DFT results

According to rev-vdW-DF2, solid Mo(C6H8N)3 (C6H8N has SMILES Cc1ccc(C)[n-]1) (molecular solid, space group: P21/c, formula units per primitive cell: 8) has a ⟨Mo–N⟩ of 2.227 Å, a ⟨Mo–C⟩ of 2.305 Å, a shortest non-bonded N...H distance between molecules of 2.33 Å, a shortest intermolecular H···H distance of 2.08 Å and a shortest non-bonded C...H distance between molecules of 2.67 Å.